Computed values

Compound  Symmetry  System  Method  Relative change in the (0001) interplanar spacing [%]
C2 Hf1 Si1  No. 160  biaxial ε∥ = +1.5%, (0001) plane  GGA-PBEsol  -0.801
SnSSe  P-3m1  -2.4% biaxial strain in the (0001) plane  PBE+D3(BJ)  2.205